1. amorphous InGaZnO4 cooled from the melt at 3 K/ps, O atom (bonded to 4 In; 3.49 Å from the defect) at interstitial H (charge -1; as a hydroxyl; nearest metals Zn at 2.3 Å, Zn at 2.6 Å, Zn at 2.6 Å, In at 2.7 Å and Zn at 2.9 Å): HSE06 on r2SCAN geometries (remark: such values missed their lab check; a learned potential made the glass; metals trap two of the electrons, and in HSE06 such forms are almost never as stable as charge +1; includes a lasting rearrangement of the glass) nuclear quadrupole coupling constant C_Q of ¹⁷O 2.93 MHz